DD-PBE0 on HSE06 geometries run on alpha-Al2O3 in R-3c, interstitial N, charge +1, spin 1, about C1 symmetry, nucleus: O with 4 Al at 1.85 to 2.00 Å, 2.34 Å from the atom with the most spin (remark: a lower, rearranged state exists; the ground state is unsure) finished: isotropic ¹⁷O hyperfine coupling a = -8.25 MHz, axial ¹⁷O hyperfine coupling b (A∥ = a + 2b) = -3.82 MHz, quadrupole coupling eQVzz/h of ¹⁷O = 2.11 MHz, net spin on the atom (in its Voronoi cell) = 0.040 electrons
r2SCAN+rVV10 run on In(NMe2)3 adsorbed on fluorinated bixbyite In2O3(111), with 10.1 F per nm², 0.56 intact molecules per nm² (remark: the gap nearly closes, so it's sensitive to the cell and method; one of several forms of this termination; a bond of the surface opens) finished: deformation energy of the surface = 2.21 eV, deformation energy of the adsorbate = 1.05 eV, interaction energy of the deformed adsorbate and surface = -7.20 eV, nonlocal dispersion term of the adsorption energy = -0.86 eV
RPBE ΔSCF on r2SCAN+rVV10 geometries run on clean (010) face of orthorhombic NiSi (Pnma, shortest axis b), N atom (bonded to N, and to Si and Ni of the surface) of intact adsorbed N2O, adsorption density 0.89 nm⁻² (remark: not checked against measurements; the thin slab distorts; the surface is metastable, as it has a lower form; at best metastable, as a reacted form is lower; a bond of the surface opens) finished: core-level N 1s binding-energy shift (relative to N bonded to N in gaseous N2O, after adding the adsorbate-free surface's work function) = -5.97 eV
LAK ΔSCF on r2SCAN geometries run on monoclinic HfO2(010) between TiN(001) electrodes with 7.5 more O per nm², O atom (bonded to 1 Al at 1.87 Å and 3 Hf at 2.18 to 2.21 Å; bonded to the added Al; 4.4 Å into the monoclinic HfO2(010) from the electrode's outer plane) at Al on Hf's site (3.4 Å into the monoclinic HfO2(010) from the electrode's outer plane) in a stack (remark: atoms' shifts narrowly missed their lab check; one small model of the interface; the oxide's binding energies are probably too high) finished: core-level O 1s binding energy (from the Fermi level, calibrated to one measured line) = 531.06 eV
DFT (r2SCAN) run on amorphous GaZnO_x (Ga/Zn = 1/5), O atom (bonded to 2 Ga and 1 Zn; 2.91 Å from the defect) at an O vacancy (charge 0; the missing O was bonded to 2 Ga and 1 Zn; nearest metals Ga at 1.4 Å, Ga at 1.6 Å, Zn at 1.7 Å, Zn at 3.3 Å and Zn at 3.4 Å) (remark: not checked against measurements; a learned potential made the glass; with the core hole its sign may differ) finished: initial-state O 1s binding-energy shift (relative to its element's mean in the defect-free film) = -0.01 eV, initial-state O 1s binding-energy shift (relative to the same atom without the defect) = -0.03 eV
B3LYP-D4/C-PCM with no outer waters run on triply charged cation [Ga(NH3)6]³⁺ in water, six-coordinate octahedral, total spin 0 finished: highest harmonic wavenumber = 3547 cm-1
LAK on r2SCAN geometries run on amorphous InGaZnO4 of low density (4.75 g/cm³), O atom (bonded to 2 In, 1 Ga and 1 Zn at 2.00 to 2.17 Å), defect-free, quenched sample 5 (remark: such values missed their lab check; a learned potential made the glass) finished: quadrupole coupling C_Q of ¹⁷O = 1.71 MHz
RPBE//r2SCAN+rVV10 run on clean Ru(0001), reaction C4H10N* + H2O → BuNH2 + OH* at a full inhibitor layer of butylamine (bound by BuNH2 → C4H10N* + ½ H2; 2.5 per nm²), A = 1.57 nm² per cell (remark: r2SCAN+rVV10 missed its lab check on layers' densities and losses) finished: reaction energy (from the separated reactants to the adsorbed products) = -0.63 eV, reaction energy (from the separated reactants to the separated products) = -0.73 eV, desorption energy of the gaseous product = -0.09 eV